DFT results

Task: estimate the DD-PBE0 on HSE06 geometries result for Ni incorporated on the Si sublattice (Ni_Si) in 4H-SiC [P63mc] (4H polytype, charge -2, spin 1, on the hexagonal site of Si, about C3v symmetry, nucleus: C with 3 Si at 1.81 Å and 1 Ni at 2.03 Å, 2.03 Å from the atom with the most spin).
Answer: isotropic ¹³C hyperfine coupling a -2.62 MHz, axial ¹³C hyperfine coupling b (A∥ = a + 2b) 0.64 MHz and net spin on the atom (in its Voronoi cell) 0.027 electrons